Calculated properties

r2SCAN gives a (010)-oriented K2NaCo(CN)6 surface in P2_1/c (outermost layer N, subsurface CN and C) an occupied surface-state level above the bulk VBM of 0.50 eV and a mean of the two principal surface stresses (tension positive) of -0.1 N/m.
r2SCAN gives a (100) slab of AlSbO4 (aluminum antimonate) in I4_1md (outermost layer O, subsurface AlSbO2) an occupied surface-state level above the bulk VBM of 0.36 eV, an energy separation of unfilled surface states below the conduction-band bottom of 0.38 eV and a mean of the two principal surface stresses (tension positive) of 1.0 N/m.
r2SCAN gives a (12-30) slab of Gd3MnAlS7 (gadolinium manganese aluminum sulfide) in P6_3 (outermost layer 2 S, subsurface S) an occupied surface-state level above the bulk VBM of 0.73 eV, an energy separation of unfilled surface states below the conduction-band bottom of 0.16 eV and a mean of the two principal surface stresses (tension positive) of -0.1 N/m.
r2SCAN predicts that a (110)-oriented Ruddlesden-Popper barium orthostannate surface in I4/mmm (outermost layer half a layer of O, subsurface Ba2SnO2) has an occupied surface-state level above the bulk VBM of 0.34 eV, an energy separation of unfilled surface states below the conduction-band bottom of 0.40 eV and a mean of the two principal surface stresses (tension positive) of 0.6 N/m.